Simulation summary

formula, case, theory, remark, result
"methylated amorphous SiO2 (a model of SiOCH), with 2.8 Si-CH3 and 1.4 OH per nm²", "reaction [CH2O3S]H* + RuO4 → [CH2O3S]ORuO2(OH)* at a full inhibitor layer of methanesulfonic acid (bound by MeSO3H + OH* → CH3SO3* + H2O; 0.7 per nm²), 1.45 nm² cell, gas at 10 Pa", transition-state theory on HSE06-D3(BJ)//r²SCAN+rVV10, not checked against measurements; an unconfirmed saddle; one patch of a glass that a learned potential made; the slab may have a lower form; with estimated vibrations, "log10 of the net rate per site in s⁻¹, ignoring competing reactions (150 °C) -11.7; log10 of the net rate per site in s⁻¹, ignoring competing reactions (250 °C) -9.4; log10 of the net rate per site in s⁻¹, ignoring competing reactions (350 °C) -7.8"
bare (110) face of tungsten, "reaction Mo(CO)6 → Mo(CO)5* + CO* at a full inhibitor layer of benzotriazole (bound by benzotriazole → C6H5N3*; 2.0 per nm²), less one molecule per cell,, 1.48 nm² periodic slab, gas held at 10 Pa", transition-state theory on optB88-vdW//r²SCAN+rVV10, not checked against measurements; an upper limit; other bonds change too; with estimated vibrations, "log10 of the net rate per site in s⁻¹, ignoring competing reactions (150 °C) 4.2; log10 of the net rate per site in s⁻¹, ignoring competing reactions (250 °C) 4.2; log10 of the net rate per site in s⁻¹, ignoring competing reactions (350 °C) 4.1"
"amorphous Si3N4, surface groups: 4.3 NH2/nm² + 4.3 NH/nm²", "reaction N-H* + HBpin → N-B(pin)* + H2 (HBpin = pinacolborane), 1.16 nm² periodic slab, gas held at 10 Pa", transition-state theory on HSE06-D3(BJ)//r²SCAN+rVV10, r2SCAN+rVV10 missed its lab check on sticking probabilities; its edge-sharing tetrahedra may be unusually reactive; one patch of a glass that a learned potential made; the slab has a lower form, "log10 of the net rate per site in s⁻¹, ignoring competing reactions (150 °C) -1.5; log10 of the net rate per site in s⁻¹, ignoring competing reactions (250 °C) -1.6; log10 of the net rate per site in s⁻¹, ignoring competing reactions (350 °C) -1.6; log10 of the net rate per site in s⁻¹, ignoring competing reactions (450 °C) -1.6"
bare (0001) face of ruthenium, "reaction Ru(tmm)(CO)3 → Ru(tmm)(CO)2* + CO* (Ru(tmm)(CO)3 = tricarbonyl(trimethylenemethane)ruthenium) at a full inhibitor layer of pentanenitrile (bound by BuCN → C5H8N* + ½ H2; 2.5 per nm²), 1.57 nm² periodic slab, gas held at 10 Pa", transition-state theory on r²SCAN+rVV10, "not checked against measurements; from a constrained structure, not a true saddle; the inhibitors move aside, over an unknown barrier; the product can fall back, so it assumes a further step that takes 1 s; the top may be a constrained point on the way into the layer; with estimated vibrations", "log10 of the net rate per site in s⁻¹, ignoring competing reactions (150 °C) -2.3; log10 of the net rate per site in s⁻¹, ignoring competing reactions (250 °C) -3.9; log10 of the net rate per site in s⁻¹, ignoring competing reactions (350 °C) -5.5"
a-Al2O3 (7.2 OH/nm²), "reaction [C4H9O3P]H* + Mo(NtBu)2(NMe2)2 → [C4H9O3P]Mo(NtBu)2(NMe2)* + HNMe2 (Mo(NtBu)2(NMe2)2 = bis(tert-butylimido)bis(dimethylamido)molybdenum) at a full inhibitor layer of butylphosphonic acid (bound by BuPO3H2 + OH* → PC4H10O3* + H2O; 5.4 per nm²), 1.11 nm² periodic slab, gas held at 10 Pa", transition-state theory on HSE06-D3(BJ)//r²SCAN+rVV10, not checked against measurements; a chelated product may be lower; crowded by its periodic images; one patch of a glass that a learned potential made; the reference layer relaxed to a lower form; the slab has a lower form; with estimated vibrations, "log10 of the net rate per site in s⁻¹, ignoring competing reactions (150 °C) -10.1; log10 of the net rate per site in s⁻¹, ignoring competing reactions (250 °C) -8.8; log10 of the net rate per site in s⁻¹, ignoring competing reactions (350 °C) -7.9"